Task: estimate the DFT-PBE result for BiAlSb2 (P-4m2).
Answer: formation energy from the elements 0.10 eV per atom

Task: estimate the PET-MAD-S 1.6 (machine-learned potential) result for Y6InBN8 (C2/m) (remark: without LO-TO splitting).
Answer: ω_max(Γ) 1616 cm-1

Q: What does DFT-PBEsol give for PtNiSi (platinum nickel silicide) (P6_3/mmc) (at 2.5 GPa)?
A: The ΔV/V is -1.005 %.

Task: estimate the DFT (r2SCAN) result for SrPbTi2O6 (P4/mmm) (-1% biaxial strain in the (001) plane).
Answer: strain component in the direction normal to (001) 0.732 %